Simulation summary

Q: What does r²SCAN ΔSCF on r²SCAN+rVV10 geometries give for a surface O atom (bonded to 3 Hf, and to W of the adsorbate; 1.1 Å below the adsorbate-free surface's top heavy atom) beside intact adsorbed WF6 on hydroxylated monoclinic HfO2(-111), with 2.3 terminal OH and 2.3 bridging OH per nm² (coverage 0.76 per nm²) (remark: its lab check passed, but had no case like this)?
A: The E$_B$(O 1s) (adsorbate-free surface E$_{vac}$ = 0, calibrated to one experimental line) is 536.04 eV, the ΔE$_B$(O 1s) relative to the substrate line is 0.84 eV, the O 1s CLS in the initial-state approximation, relative to the substrate peak is 0.72 eV and the relaxation contribution to the O 1s chemical shift with respect to the substrate peak is 0.12 eV.

Q: What does HSE06 on r²SCAN geometries give for a Ga atom (bonded to 5 O at 1.87 to 2.01 Å) (the lower in coupling of 2 such) in Ga$_2$O$_3$ in the amorphous state (non-defective cell, melt-quench realization 2) (remark: such values missed their lab check; a learned potential made the glass)?
A: The nuclear quadrupole coupling constant C_Q of ⁷¹Ga is 20.6 MHz.